Computed values

Crystal	Space group	System	Functional	Computed band gap [eV]
MgPd5Ag4	P4/mmm	(110) facet, 4.5 Å thick	vdW-DF-C09	0.00
ScZr8	I4/mmm	(001) facet, 4.4 Å thick	HSE06 hybrid DFT	0.00